Simulation summary

## rock-salt RbH
B3LYP results
enthalpy of formation: -0.26 eV per atom
experimental value: formation enthalpy = -52.3 kJ/mol (single crystal, 298 K)